DFT results

With r2SCAN+U, we obtain for Cr5O6F6 in C2/m, No. 12 a mass per unit volume of 4.46 g cm⁻³, a ΔE vs. competing phases of 31 meV per atom and a density of states at the Fermi level of 0.14 per eV per atom.
With DFT (PBE), we obtain for gadolinium zirconium boride (Gd3Zr2B10) in P6/mmm, No. 191 a cell volume per atom of 11.5 Å^3/atom.